We ran PBEsol on HSE06 geometries on a Mn-for-Ge substitution (MnGe) in rutile GeO2 (P42/mnm, No. 136) (charge -1, spin 2, about D2h symmetry, nucleus: O with 2 Ge at 1.81 Å and 1 Mn at 2.04 Å, 2.04 Å from the atom with the most spin, mean of 2 alike) and found that its isotropic ¹⁷O HFCC is -27.9 MHz, its axial component of the ¹⁷O hyperfine tensor, (A∥ − A_iso)/2 is -0.69 MHz, its e²qQ/h for ¹⁷O is 6.91 MHz and its net spin within the atom's Voronoi cell is 0.055 electrons.

We ran r2SCAN on HSE06 geometries on B on Si's site next to Si on Hf's site in HfSiO4 (I41/amd) (charge 0, spin 1/2, about C1 symmetry, nucleus: O with 1 Si at 1.68 Å and 1 Hf at 2.49 Å, with the most spin) (remark: a lower, rearranged state exists; in a test radical the isotropic part was over 25% off the all-electron value) and found that its isotropic ¹⁷O HFCC is -101 MHz and its axial component of the ¹⁷O hyperfine tensor, (A∥ − A_iso)/2 is -110 MHz.

We ran r2SCAN on HSE06 geometries on Ag on Si's site in α-quartz SiO2 (P3221) (charge +1, spin 1, about C1 symmetry, nucleus: O with 2 Si at 1.60 to 1.62 Å, 2.54 Å from the atom with the most spin) (remark: a lower, rearranged state exists; may be spin-contaminated; in a test radical the isotropic part was over 25% off the all-electron value) and found that its isotropic ¹⁷O HFCC is -3.77 MHz and its axial component of the ¹⁷O hyperfine tensor, (A∥ − A_iso)/2 is -8.72 MHz.

When a H–W defect pair (H_i–W_Hf) in HfZrO4 (Pc, No. 7) (polar orthorhombic phase, Hf and Zr in alternate (001) planes, charge -1, spin 1, about C1 symmetry, nucleus: O with 1 W at 2.14 Å, 2 Zr at 2.14 to 2.23 Å and 1 Hf at 2.28 Å, 2.14 Å from the atom with the most spin) is calculated with HSE06, the isotropic ¹⁷O HFCC is -5.83 MHz, the axial component of the ¹⁷O hyperfine tensor, (A∥ − A_iso)/2 is 3.00 MHz, the e²qQ/h for ¹⁷O is -1.59 MHz, the quadrupole asymmetry parameter is 0.89, the net spin within the atom's Voronoi cell is 0.084 electrons and the PAW-sphere s spin population of the atom is 0.001 electrons.

We ran PBEsol on HSE06 geometries on a Ta–Sn defect pair (TaHf–SnHf) in monoclinic HfO2 (charge 0, spin 1/2, about C1 symmetry, nucleus: O with 3 Hf at 2.14 to 2.21 Å and 1 Sn at 2.21 Å, 2.21 Å from the atom with the most spin) (remark: this charge is never the stable one) and found that its isotropic ¹⁷O HFCC is -68.7 MHz, its axial component of the ¹⁷O hyperfine tensor, (A∥ − A_iso)/2 is -9.69 MHz, its e²qQ/h for ¹⁷O is -1.58 MHz and its net spin within the atom's Voronoi cell is 0.073 electrons.

We ran HSE06 on a K-for-Ga substitution (KGa) in β-Ga2O3 (charge +1, spin 3/2, on the Ga site with 4 O at a mean 1.84 Å, about C1 symmetry, nucleus: O with 2 Ga at 1.87 to 1.94 Å and 1 K at 2.35 Å, 3.84 Å from the atom with the most spin) (remark: a lower, rearranged state exists) and found that its isotropic ¹⁷O HFCC is -24.6 MHz, its axial component of the ¹⁷O hyperfine tensor, (A∥ − A_iso)/2 is -38.3 MHz, its e²qQ/h for ¹⁷O is -12.0 MHz, its quadrupole asymmetry parameter is 0.84, its net spin within the atom's Voronoi cell is 0.747 electrons and its PAW-sphere s spin population of the atom is 0.014 electrons.

When Al on In's site next to Mg on In's site in bixbyite In2O3 (Ia-3) (charge 0, spin 1/2, on the In site with 6 O at a mean 2.18 Å and the In site with 6 O at a mean 2.19 Å, about C1 symmetry, nucleus: O with 1 Al at 1.93 Å, 2 In at 2.25 to 2.26 Å and 1 Mg at 2.28 Å, 2.54 Å from the atom with the most spin) is calculated with PBEsol on HSE06 geometries (remark: a lower, rearranged state exists), the isotropic ¹⁷O HFCC is -13.6 MHz, the axial component of the ¹⁷O hyperfine tensor, (A∥ − A_iso)/2 is -29.1 MHz, the e²qQ/h for ¹⁷O is -4.01 MHz and the net spin within the atom's Voronoi cell is 0.189 electrons.

When a vanadium-for-Zr substitution in baddeleyite (ZrO2) (charge +2, spin 1/2, about C1 symmetry, nucleus: O with 3 Zr at 2.05 to 2.16 Å, 2.61 Å from the atom with the most spin) is calculated with r2SCAN on HSE06 geometries (remark: a lower, rearranged state exists; in a test radical the isotropic part was over 25% off the all-electron value), the isotropic ¹⁷O HFCC is -17.0 MHz and the axial component of the ¹⁷O hyperfine tensor, (A∥ − A_iso)/2 is -16.9 MHz.

We ran PBEsol on HSE06 geometries on a Ti-for-Mg substitution (TiMg) in MgO (charge +1, spin 1/2, about D4h symmetry, nucleus: O with 6 Mg at 2.08 to 2.11 Å, 4.7 Å from the atom with the most spin, mean of 8 alike) and found that its isotropic ¹⁷O HFCC is -0.78 MHz, its axial component of the ¹⁷O hyperfine tensor, (A∥ − A_iso)/2 is -0.19 MHz, its e²qQ/h for ¹⁷O is -0.04 MHz and its net spin within the atom's Voronoi cell is 0.001 electrons.

When Ta on Ti's site in rutile TiO2 (P42/mnm) (charge 0, spin 1/2, about C2v symmetry, nucleus: O with 3 Ti at 1.86 to 2.03 Å, 2.03 Å from the atom with the most spin, mean of 2 alike, the lower in isotropic coupling's size of 2 such) is calculated with r2SCAN on HSE06 geometries (remark: the defect's images may have set the spin's place; in a test radical the isotropic part was over 25% off the all-electron value), the isotropic ¹⁷O HFCC is 3.80 MHz and the axial component of the ¹⁷O hyperfine tensor, (A∥ − A_iso)/2 is -1.91 MHz.

When vanadium (V, which isn't a vacancy) on Si's site in Si2N2O (Cmc21) (charge -2, spin 3/2, about C1 symmetry, nucleus: O with 1 Si at 1.57 Å and 1 V at 1.92 Å, 1.92 Å from the atom with the most spin) is calculated with PBEsol on HSE06 geometries, the isotropic ¹⁷O HFCC is 4.80 MHz, the axial component of the ¹⁷O hyperfine tensor, (A∥ − A_iso)/2 is -1.15 MHz, the e²qQ/h for ¹⁷O is -2.26 MHz and the net spin within the atom's Voronoi cell is 0.054 electrons.

When a Pt-for-Al substitution (PtAl) in corundum (Al2O3) (charge 0, spin 1/2, about C1 symmetry, nucleus: O with 3 Al at 1.86 to 2.04 Å and 1 Pt at 2.03 Å, 2.03 Å from the atom with the most spin) is calculated with r2SCAN on HSE06 geometries (remark: in a test radical the isotropic part was over 25% off the all-electron value), the isotropic ¹⁷O HFCC is -17.4 MHz and the axial component of the ¹⁷O hyperfine tensor, (A∥ − A_iso)/2 is -3.83 MHz.

We ran PBEsol on HSE06 geometries on a Bi-for-Zn substitution (BiZn) in ZnO (charge +2, spin 1/2, about C3v symmetry, nucleus: O with 4 Zn at 1.98 to 2.07 Å, 3.16 Å from the atom with the most spin) (remark: another electronic state than HSE06's; not a gapped ground state in this method) and found that its isotropic ¹⁷O HFCC is -2.06 MHz, its axial component of the ¹⁷O hyperfine tensor, (A∥ − A_iso)/2 is -1.03 MHz, its e²qQ/h for ¹⁷O is 0.37 MHz and its net spin within the atom's Voronoi cell is 0.012 electrons.

We ran r2SCAN on HSE06 geometries on Tc on Ti's site in tetragonal SrTiO3 (I4/mcm) (charge +1, spin 1, about C1 symmetry, nucleus: O with 1 Tc at 1.93 Å, 1 Ti at 2.04 Å and 2 Sr at 2.69 Å, 1.93 Å from the atom with the most spin) (remark: some of the distortion may be the host's own; in a test radical the isotropic part was over 25% off the all-electron value) and found that its isotropic ¹⁷O HFCC is -3.08 MHz and its axial component of the ¹⁷O hyperfine tensor, (A∥ − A_iso)/2 is -5.96 MHz.

We ran DD-PBE0 on HSE06 geometries on a P–F defect pair (PSi–FO) in ZrSiO4 (I41/amd, No. 141) (charge +1, spin 1/2, about Cs symmetry, nucleus: O with 1 Si at 1.65 Å and 2 Zr at 2.18 to 2.25 Å, 2.57 Å from the atom with the most spin) (remark: this charge is never the stable one) and found that its isotropic ¹⁷O HFCC is -35.7 MHz, its axial component of the ¹⁷O hyperfine tensor, (A∥ − A_iso)/2 is -9.97 MHz, its e²qQ/h for ¹⁷O is 3.07 MHz and its net spin within the atom's Voronoi cell is 0.066 electrons.

We ran HSE06 on Al on Si's site next to O on C's site in 4H-SiC (P63mc) (4H polytype, charge 0, spin 1/2, on the hexagonal site of C and the quasi-cubic site of Si, about C1 symmetry, nucleus: O with 2 Si at 1.77 to 1.78 Å and 1 Al at 1.94 Å, part of the defect, 2.58 Å from the atom with the most spin) and found that its isotropic ¹⁷O HFCC is -169 MHz, its axial component of the ¹⁷O hyperfine tensor, (A∥ − A_iso)/2 is -9.15 MHz, its e²qQ/h for ¹⁷O is 4.86 MHz, its quadrupole asymmetry parameter is 0.82, its net spin within the atom's Voronoi cell is 0.106 electrons and its PAW-sphere s spin population of the atom is 0.018 electrons.